Q: What does HSE06+SOC give for hole-type charge carriers in B2 CaO?
A: The absolute Seebeck coefficient S(T = 900 K) at doping level N = 1e+18 cm⁻³ is 764 μV/K, the absolute Seebeck coefficient S(T = 900 K) at doping level N = 1e+19 cm⁻³ is 566 μV/K, the absolute Seebeck coefficient S(T = 900 K) at doping level N = 1e+20 cm⁻³ is 369 μV/K and the absolute Seebeck coefficient S(T = 900 K) at doping level N = 1e+21 cm⁻³ is 192 μV/K.

Q: What does HSE06+SOC give for MgCd4O5 (I-4)?
A: The intrinsic Seebeck coefficient along the a axis at 900 K is -742 μV/K and the undoped c-axis Seebeck coefficient at 900 K is -721 μV/K.

Task: estimate the r2SCAN+rVV10 result for BaCaAuBi (F-43m).
Answer: constant-volume specific heat (Cv, 298 K) 0.169 J/(g K)

Q: What does DFT-r2SCAN give for V2C (Pbcn)?
A: The F_vib including zero-point energy at 50 K is 73 meV/atom, the F_vib including zero-point energy at 100 K is 73 meV/atom, the F_vib including zero-point energy at 200 K is 66 meV/atom, the F_vib including zero-point energy at 298 K is 52 meV/atom, the F_vib including zero-point energy at 600 K is -24 meV/atom and the F_vib including zero-point energy at 1000 K is -180 meV/atom.

Q: What does r2SCAN+rVV10 give for Cu2CrS4 (P-42m) (at 300 K)?
A: The κ_ph ∥ a is 12 W/(m·K), the b-direction phonon thermal conductivity k_ph is 12 W/(m·K) and the c-axis lattice thermal conductivity is 1.9 W/(m·K).

Task: estimate the DFT-r2SCAN result for Na2PdSe2 (Cmc21) (remark: signs depend on the cell's orientation).
Answer: SHG coefficient d31 56.7 pm/V, SHG coefficient d33 11.0 pm/V and SHG coefficient d32 -5.02 pm/V

Task: estimate the r2SCAN+rVV10 result for MnPtSe4 (C2/m).
Answer: averaged Mn self-IFC 159 N/m, averaged Pt self-IFC 272 N/m and averaged Se self-IFC 128 N/m

Q: What does r2SCAN+U give for GaCrSnO6 (P42nm) (at 600 K)?
A: The lattice component of thermal conductivity (κ_l) is 3.3 W/(m·K), the k_L (no isotope scattering) is 3.3 W/(m·K), the polycrystalline lattice thermal conductivity (100 nm grain size) is 3.0 W/(m·K), the lattice thermal diffusivity α_L is 0.91 mm²/s, the isochoric volumetric heat capacity is 3.66 MJ/(m³ K) and the heat-capacity-weighted mean anharmonic linewidth relative to frequency (%) is 6.8.

Task: estimate the DFT-r2SCAN result for Ba3MgPt2O9 (P-3m1).
Answer: root-mean-square displacement of Ba along one axis at 298 K 0.074 Å, root-mean-square displacement of Mg along one axis at 298 K 0.075 Å, root-mean-square displacement of Pt along one axis at 298 K 0.051 Å and root-mean-square displacement of O along one axis at 298 K 0.102 Å

Q: What does DFT-r2SCAN give for Y2P4O13 (C2221) (remark: signs depend on the cell's orientation)?
A: The linear electrooptic coefficient r63 (ionic term) is 0.03 pm/V, the linear electrooptic coefficient r41 (ionic term) is -0.03 pm/V and the linear electrooptic coefficient r52 (ionic term) is -0.02 pm/V.

Task: estimate the HSE06+SOC result for hole-type charge carriers in AgAlTeS (I212121).
Answer: absolute Seebeck coefficient S(T = 600 K) at doping level N = 1e+18 cm⁻³ 638 μV/K, absolute Seebeck coefficient S(T = 600 K) at doping level N = 1e+19 cm⁻³ 443 μV/K, absolute Seebeck coefficient S(T = 600 K) at doping level N = 1e+20 cm⁻³ 270 μV/K and absolute Seebeck coefficient S(T = 600 K) at doping level N = 1e+21 cm⁻³ 136 μV/K

Q: What does HSE06+SOC give for negative charge carriers (e⁻) in CaSc2Te4 (P2/m)?
A: The peak τ-scaled power factor σS²/τ at 300 K is 7.8 ×10¹⁰ W/(m K² s), the peak τ-scaled power factor σS²/τ at 600 K is 26 ×10¹⁰ W/(m K² s) and the peak τ-scaled power factor σS²/τ at 900 K is 48 ×10¹⁰ W/(m K² s).

Q: What does DFT-r2SCAN give for TlH2PO3 (Pna21)?
A: The maximum thickness-shear electromechanical coupling coefficient k² is 1.7 %, the largest effective transverse piezoelectric coefficient of a clamped film is 0.18 C/m² and the largest piezoelectric energy harvesting (PEH) figure of merit is 0.5 GPa.

Task: estimate the r2SCAN+rVV10 result for Cu2CdSnTe2Se2 (Fmm2) (at 300 K).
Answer: cutoff frequency for 50% of the phonon heat transport 27 cm-1 and cutoff frequency for 90% of the phonon heat transport 65 cm-1

Q: What does r2SCAN+U give for FeCrIrO6 (P-31c)?
A: The DOS-weighted average phonon frequency ω_av is 379 cm-1, the first-moment Debye temperature is 727 K, the largest phonon band gap is 36 cm-1, the E_ZPE is 70.5 meV/atom and the constant-volume specific heat (Cv, 298 K) is 0.422 J/(g K).

Task: estimate the DFT-r2SCAN result for CaSn2O5 (P-1).
Answer: centroid of the Ca-projected phonon DOS 240 cm-1, centroid of the Sn-projected phonon DOS 203 cm-1 and centroid of the O-projected phonon DOS 435 cm-1